[TPSS] Pb5S2SeTe2 in R-3m (remark: doubtful): electron effective mass = 0.14 m_0
[PET-OMat-S (machine-learned potential)] Pb4SnSe3Te2 in R3m, biaxial ε∥ = +1.5%, (11-20) plane (remark: doubtful: the cells may differ in a second way, such as a distortion that only some of them made, so their differences needn't come from the stated change): strain energy = 1.435 meV/atom, mean in-plane stress σ∥ (positive = tensile) = 0.651 GPa